Calculated properties

Crystal; Symmetry; System; Method; Result
WRe2N; P-6m2; (0001) surface; r2SCAN meta-GGA; work function 5.75 eV
PbMg2N; R-3m, #166; -; phonons alone in r2SCAN, at 300 K; mean free path of electrons at 300 K in r2SCAN 5.7 nm